Within r2SCAN, La4Mg3Rh2 (space group P2/m) is found to have a volume per atom of 28 Å^3/atom.
Within r2SCAN, LiZn2Ga (space group Pmmn) is found to have a volume per atom of 14 Å^3/atom.
Within r2SCAN+U, K2Cu3Ge5O14 (space group P-1) is found to have a volume per atom of 14 Å^3/atom.
Within HSE06+D3, Sr2MgTeO6 (space group C2/m) is found to have a volume per atom of 12 Å^3/atom.
Mg23Zn8WTe32 (space group P-42m) was studied in r2SCAN+rVV10, where its volume per atom equals 32 Å^3/atom.
Within r2SCAN, MgTaN2 (space group I4_1/amd) is found to have a volume per atom of 10 Å^3/atom.
Within r2SCAN, LaNbSi (space group P4/nmm) (NM calculation) is found to have a volume per atom of 23 Å^3/atom.
Zr3Bi2Te (space group Cmcm) was studied in r2SCAN, where its volume per atom equals 25 Å^3/atom.
Y2Te2Se (space group R-3m) was studied in r2SCAN+rVV10, where its volume per atom equals 32 Å^3/atom.
Within vdW-DF3-opt2, Ta2PtSe7 (space group C2/m) is found to have a volume per atom of 22 Å^3/atom.
Ca2Cu3Zn2 (space group Cmcm) was studied in r2SCAN+rVV10, where its volume per atom equals 18 Å^3/atom.
CaZn11 (space group I41/amd) was studied in r2SCAN, where its volume per atom equals 15 Å^3/atom.
Be15InSi16As32 (space group I-4) was studied in r2SCAN, where its volume per atom equals 19 Å^3/atom.
Within r2SCAN, zinc-blende BeS (space group F-43m) is found to have a volume per atom of 14 Å^3/atom.
KMnAs (space group P4/nmm) was studied in r2SCAN, where its volume per atom equals 25 Å^3/atom.
Mg15CdZn8Se16S8 (space group P1) was studied in r2SCANh, where its volume per atom equals 24 Å^3/atom.